Computed values

Compound, Space group, System, Theory, Result
Ti2CrZn, P4/mmm, "(110) surface, 10.8 Å film", r2SCAN+rVV10, E_surf 2.54 J/m2
Li1 Mn2 Se6 Zr1, No. 164, -, r2SCAN, "near-Fermi-level density of states (DOS, window half-width ≈ 0.4 eV) 0.302 states/eV per atom; near-EF spin polarization 91.07 %; maximum spin magnetic moment on a single atom 3.780 μB"
Cd2SSe, R3m, "neutral Se-on-S antisite (site 4 of 4), 48-atom cell", HSE06, calculated largest spacing between adjacent energy levels near the Fermi level 1.603 eV; calculated energy gap between occupied and unoccupied states 1.603 eV
Eu1 In4(100), No. 12, slab thickness = 11.1 Å, HSE06, magnetic moment 1.42 μ_B/atom
Al6 Co2 Ni3 Pt1, -, "(100)-cut slab, thickness ≈ 12 Å, indexed as {102} in the underlying tetragonal cell", HSE12, calculated band gap 0.00 eV
Sr2PtPd3Si4, C222, "neutral N interstitial, 30-atom cell", r2SCAN, "near-Fermi-level density of states (DOS, window half-width ≈ 0.4 eV) 0.391 states/eV per atom"
Br1 Co1 Te1, No. 160, -, r2SCAN+rVV10, cell length a 3.592 angstrom; unit-cell edge length c 18.80 angstrom; density ρ 6.319 g/cc; ⟨dNN⟩ 2.503 angstrom; avg. distance from Co to its 6 NNs 2.505 angstrom
Mo3 Nb2 Si10(001), No. 69, slab thickness = 11.4 Å, PBEsol, work function φ 3.83 eV